Simulation summary

| formula | space group | theory | theoretical lowest direct bandgap [eV] |
|---|---|---|---|
| Li2B2ZrO6 | R-3m | PBEsol | 3.077 |